DFT results

When Ge2SnSiO8 (space group P-1, #2) is calculated with MS2 (remark: doubtful: it includes the strain energy of another functional's geometry), the mixing energy relative to GeSiO4 and GeSnO4 in the P21/c structure is 37.27 meV/atom.